## Ni3Se (Cmcm)
PBEsol+DMFT results
largest long-lived d-shell local moment in the paramagnetic state: 0.203 μ_B
maximum equal-time d-shell moment: 0.997 μ_B
quasiparticle mass enhancement: 1.841

## Ag2MgTeSe4 (Imma)
LDA results
DOS within ~0.4 eV of EF: 0.347 states/eV per atom

## Hf4CN3 (C2/c)
PET-OMAD-S (machine-learned potential) results
lowest zone-centre optic mode frequency (negative when imaginary): 123.5 cm⁻¹

## AgAu3 (I4/mmm)
GGA-PBEsol results
bulk modulus K: 161 GPa

## HgZn4S2Te3 (R3m), -1% biaxial strain in the (0001) plane
Stillinger-Weber (force field) results
strain energy per atom: 2.566 meV/atom
average in-plane normal stress (+ tensile, − compressive): -1.647 GPa

## Fe5Co2Pt (R3m), +4.5% biaxial strain in the (0001) plane
CHGNet 0.3.0 (machine-learned potential) results
cell volume per atom: 12.8 Å³/atom

## Al2PAs (R3m)
GFN1-xTB (tight binding) results
bulk modulus K: 69 GPa

## ScLaO2Se (Cmcm)
mBJ results
calculated electronic band gap: 2.92 eV

## In3Ga2BP6 (P3m1)
r²SCAN results
heat of formation: -0.21 eV atom⁻¹

## InAl4P2Sb3 (Imm2), +0.75% uniaxial strain along [001]
WC results
hole effective mass mh* harmonically averaged over directions: 0.193 m_0

## MnCo2Ga3 (P4/mmm)
PBEsol+SOC results
DOS within ~0.2 eV of EF: 0.449 states/eV per atom
highest spin magnetic moment among all atomic sites: 2.618 μ_B
maximum absolute local orbital moment: 0.025 μ_B

## CSi5 (P3m1)
PET-OMat-S (machine-learned potential) results
heat of formation: 0.25 eV atom⁻¹

## MoSr3O6 (C2/m)
CAM-B3LYP results
calculated electronic band gap: 6.79 eV

## Pt2TiS2Se4 (P-3m1)
vdW-DF3-opt2 results
remark: doubtful: it includes the strain energy of another functional's geometry
heat of formation: -0.70 eV atom⁻¹

## FeCaSrGeO6 (P4/nmm)
WC results
remark: doubtful: it includes the strain energy of another functional's geometry
E − E(F-43m ordering): -30.00 meV/atom

## Pt5Ga3 (Pbam), -3% uniaxial strain along [001]
rVV10 results
DOS within ~0.4 eV of EF: 0.287 states/eV per atom